Calculations on a Se atom occupying a P lattice site (Se_P) (9-fold site) in CaRu₆P₄ (calcium ruthenium phosphide) (space group No. 187) (1 in 12) with r2SCAN yield a cell length a of 6.962 Å, a length of lattice vector c of 3.686 Å, an average distance from the dopant site to its 9 nearest neighbors of 2.490 Å and a relative change in volume per atom of 1.080 %.
With rVV10, we obtain for a two-dimensional crystal of diphosphorus trisulfide (space group No. 31) (4 layers) a valence band maximum below the vacuum level of 6.13 eV.
With r2SCAN+rVV10, we obtain for Ru substituting for Ir in Ca2IrNiO6 (space group C2/m) (1 in 4) (remark: doubtful: it includes the strain energy of another functional's geometry) a ΔE_sub of -0.74 eV.
Calculations on Cl substituting for Se (next to 3 Cd and 1 Zn) in Cd3ZnSe2Te2 (space group Pm) (1 in 8) with r2SCAN yield a cell length a of 7.278 Å, a cell length b of 4.428 Å, a length of lattice vector c of 7.632 Å, an average distance from the dopant site to its 4 nearest neighbors of 2.797 Å and a relative change in volume per atom of 1.540 %.